Simulation summary

## zirconium gold germanide Zr3Au4Ge2 (space group P-62m)
r²SCAN results
mean Zr Bader volume: 14.6 Å³
mean Au Bader volume: 21.3 Å³
mean Ge Bader volume: 19.2 Å³

## Nb-Co-Rh-Pd compound NbCoRhPd (space group Pmmm)
r²SCAN results
mean Nb Bader volume: 12.5 Å³
mean Co Bader volume: 11.8 Å³
mean Rh Bader volume: 16.1 Å³
mean Pd Bader volume: 15.9 Å³

## UCm3O7 (space group Cmcm)
r2SCAN+U results
mean U Bader volume: 15.8 Å³
mean atomic basin volume of curium from Bader analysis: 17.5 Å³
mean O Bader volume: 14.2 Å³

## La-Rh compound La2Rh (space group Pnma)
r²SCAN results
mean La Bader volume: 26.1 Å³
mean Rh Bader volume: 33.2 Å³

## In3Se (space group R-3m)
r2SCAN+rVV10 results
mean In Bader volume: 25.4 Å³
mean Se Bader volume: 28.3 Å³

## Ca-Ni-Pd compound CaNi2Pd (space group R-3m)
r²SCAN results
mean Ca Bader volume: 12.7 Å³
mean Ni Bader volume: 15.3 Å³
mean Pd Bader volume: 18.9 Å³

## cobalt ruthenium sulfide CoRuS4 (space group P21/c)
r²SCAN results
mean Co Bader volume: 9.9 Å³
mean Ru Bader volume: 13.7 Å³
mean S Bader volume: 16.5 Å³

## vanadium iron ruthenium arsenide V2FeRuAs2 (space group Pm)
r²SCAN results
mean V Bader volume: 10.5 Å³
mean Fe Bader volume: 12.6 Å³
mean Ru Bader volume: 17.6 Å³
mean As Bader volume: 18.6 Å³

## Cd(H2PO3)2·H2O (space group P-1)
r2SCAN+rVV10 results
mean Cd Bader volume: 14.6 Å³
mean H Bader volume: 4.0 Å³
mean P Bader volume: 3.8 Å³
mean O Bader volume: 16.5 Å³

## Sc-Hf-Pd compound ScHfPd3 (space group C2/m)
r²SCAN results
mean Sc Bader volume: 10.7 Å³
mean Hf Bader volume: 13.6 Å³
mean Pd Bader volume: 20.5 Å³

## SrAg3Au9 (space group C2/m)
r²SCAN results
mean Sr Bader volume: 18.2 Å³
mean Ag Bader volume: 15.9 Å³
mean Au Bader volume: 20.6 Å³

## magnesium niobium oxide Mg3Nb6O11 (space group P-3m1)
r²SCAN results
mean Mg Bader volume: 5.1 Å³
mean Nb Bader volume: 11.8 Å³
mean O Bader volume: 13.7 Å³

## Sr4AsI5 (space group C2/m)
r2SCAN+rVV10 results
mean Sr Bader volume: 20.5 Å³
mean As Bader volume: 47.3 Å³
mean I Bader volume: 55.2 Å³

## RbTl(CO3)2 (space group C2/c)
r²SCAN results
mean Rb Bader volume: 24.4 Å³
mean Tl Bader volume: 15.9 Å³
mean C Bader volume: 3.3 Å³
mean O Bader volume: 15.3 Å³

## thallium vanadium fluoride Tl4V3F10 (space group I4/mmm)
r2SCAN+U results
mean Tl Bader volume: 26.5 Å³
mean V Bader volume: 9.9 Å³
mean F Bader volume: 13.2 Å³

## Sc-Au-Zn compound ScAuZn2 (space group Fm-3m)
r²SCAN results
mean Sc Bader volume: 11.0 Å³
mean Au Bader volume: 23.6 Å³
mean Zn Bader volume: 14.8 Å³

## BaNiSn3 (space group I4mm)
r²SCAN results
mean Ba Bader volume: 26.5 Å³
mean Ni Bader volume: 17.8 Å³
mean Sn Bader volume: 27.9 Å³

## yttrium aluminum telluride Y7Al2Te2 (space group Imm2)
r²SCAN results
mean Y Bader volume: 21.4 Å³
mean Al Bader volume: 41.0 Å³
mean Te Bader volume: 42.1 Å³

## C24H32N2NiO10 (space group P-1)
r2SCAN+rVV10 results
mean N Bader volume: 13.1 Å³
mean H Bader volume: 5.0 Å³
mean Ni Bader volume: 9.2 Å³
mean C Bader volume: 9.7 Å³
mean O Bader volume: 16.4 Å³

## Sr-Rh-Au-In compound Sr8RhAu2In (space group P2/m)
r²SCAN results
mean Sr Bader volume: 29.8 Å³
mean Rh Bader volume: 62.5 Å³
mean Au Bader volume: 62.2 Å³
mean In Bader volume: 82.9 Å³

## Sr-Mg-Pd compound Sr2MgPd2 (space group Fdd2)
r²SCAN results
mean Sr Bader volume: 21.5 Å³
mean Mg Bader volume: 13.9 Å³
mean Pd Bader volume: 36.2 Å³

## Ta-Mn-Ir compound Ta2Mn3Ir (space group R-3m)
r²SCAN results
mean Ta Bader volume: 15.7 Å³
mean Mn Bader volume: 12.1 Å³
mean Ir Bader volume: 20.8 Å³

## titanium vanadium nitride Ti5VN3 (space group Cmmm)
r²SCAN results
mean Ti Bader volume: 11.9 Å³
mean V Bader volume: 13.7 Å³
mean N Bader volume: 11.5 Å³

## strontium vanadium hydride Sr2VH6 (space group Fm-3m)
r²SCAN results
mean Sr Bader volume: 18.7 Å³
mean V Bader volume: 11.5 Å³
mean H Bader volume: 10.8 Å³

## Cs2Al2O(AsO4)2 (space group P-1)
r²SCAN results
mean Cs Bader volume: 37.5 Å³
mean Al Bader volume: 3.5 Å³
mean As Bader volume: 7.7 Å³
mean O Bader volume: 18.6 Å³

## NaGdP4O12 (space group P21/c)
r²SCAN results
mean Na Bader volume: 9.0 Å³
mean Gd Bader volume: 14.2 Å³
mean P Bader volume: 2.8 Å³
mean O Bader volume: 15.9 Å³

## Ba-Cu-Ga compound Ba3Cu3Ga8 (space group Immm)
r²SCAN results
mean Ba Bader volume: 27.1 Å³
mean Cu Bader volume: 17.8 Å³
mean Ga Bader volume: 21.6 Å³

## zinc protactinium fluoride ZnPaF6 (space group Fm-3m)
r²SCAN results
mean Zn Bader volume: 8.5 Å³
mean Pa Bader volume: 18.4 Å³
mean F Bader volume: 16.9 Å³

## Ca-Ag-Zn compound CaAgZn11 (space group C2/m)
r²SCAN results
mean Ca Bader volume: 13.9 Å³
mean Ag Bader volume: 18.9 Å³
mean Zn Bader volume: 15.6 Å³

## Pd3Au2Zn (space group Cmmm)
r²SCAN results
mean Pd Bader volume: 15.6 Å³
mean Au Bader volume: 17.7 Å³
mean Zn Bader volume: 11.0 Å³

## platinum zinc boride Pt8ZnB2 (space group C2/m)
r²SCAN results
mean Pt Bader volume: 16.5 Å³
mean Zn Bader volume: 10.2 Å³
mean B Bader volume: 5.3 Å³

## lithium chromium vanadium oxide Li3Cr2VO6 (space group C2/m)
r2SCAN+U results
mean Li Bader volume: 2.9 Å³
mean Cr Bader volume: 7.5 Å³
mean V Bader volume: 7.6 Å³
mean O Bader volume: 12.4 Å³